Computed values

Crystal  Symmetry  System  Theory  Result
HfZn3Ga3 intermetallic  R-3m  -  r2SCAN meta-GGA  DOS within ~0.2 eV of E_F 0.254 states/eV per atom
IrCo2CuAl4 intermetallic  R-3m  -  HSE06 hybrid DFT  DOS within ~0.2 eV of E_F 0.479 states/eV per atom
TaCrIr6 intermetallic  P4/mmm  -  r2SCAN+SOC  DOS within ~0.2 eV of E_F 0.651 states/eV per atom; highest spin magnetic moment among all atomic sites 2.567 Bohr magnetons; maximum on-site orbital magnetic moment (absolute value) 0.050 Bohr magnetons
Zn4Cu3  I4/mmm  +3% uniaxial strain along [110], other dimensions held  HSE06 hybrid DFT  DOS within ~0.2 eV of E_F 0.200 states/eV per atom
Ti3TaCd2C2  P3m1  -  SCAN  DOS within ~0.2 eV of E_F 0.576 states/eV per atom
MoRh intermetallic  P4/mmm  biaxial ε_∥ = -0.8%, (001) plane  PBEsol+SOC  DOS within ~0.2 eV of E_F 0.547 states/eV per atom; Fermi-surface average of v_F 7.035 10⁵ m/s
Ru3Cu2Co2 intermetallic  C2/m  -  r2SCAN meta-GGA  DOS within ~0.2 eV of E_F 0.969 states/eV per atom; spin polarization near the Fermi level -15.89 %; highest spin magnetic moment among all atomic sites 2.005 Bohr magnetons
molybdenum zinc carbide Mo2ZnC  R3m  -  GGA-PBEsol  DOS within ~0.2 eV of E_F 0.570 states/eV per atom; Fermi-surface average of v_F 4.021 10⁵ m/s
NbRh intermetallic  Cmmm  -  PBEsol+SOC  DOS within ~0.2 eV of E_F 0.925 states/eV per atom; Fermi-surface average of v_F 3.826 10⁵ m/s
Ti2Ta5  I4/mmm  -2.4% biaxial strain in the (100) plane  SG4  DOS within ~0.2 eV of E_F 1.640 states/eV per atom; strain-induced change in total energy 13.49 meV atom⁻¹; average in-plane stress (σ_xx + σ_yy)/2 (tensile > 0) -4.616 GPa
copper indium antimonide CuInSb  I4mm  -  LDA+SOC  DOS within ~0.2 eV of E_F 0.424 states/eV per atom
1T-NbS2  P-3m1  -  HSE06+D3(BJ)  DOS within ~0.2 eV of E_F 0.430 states/eV per atom; Fermi-surface average of v_F 5.950 10⁵ m/s